Computed values

| crystal | symmetry | case | functional | HSE06 conductivity effective mass of electrons [m₀] |
|---|---|---|---|---|
| beryllium phosphide BeP<sub>2</sub> | P2<sub>1</sub>/c | carriers: electrons | a thermal average over PBEsol's bands (fitted to HSE06's) | 0.493 |